InN, Ba atom occupying an In lattice site by HSE → closest barium–nitrogen distance, charge state 0 2.48 angstrom, barium displacement from the lattice site in the 0 charge state 0.23 angstrom, closest barium–nitrogen distance, charge state -1 2.49 angstrom, barium displacement from the lattice site in the -1 charge state 0.09 angstrom